Calculations on MnW3Hf2 in R-3m with SCAN yield a ΔHf of -0.12 eV/atom. Calculations on In2LaKI6 in R3 with r2SCAN+D3(BJ) (remark: doubtful: it includes the strain energy of another functional's geometry) yield a ΔHf of -1.43 eV/atom.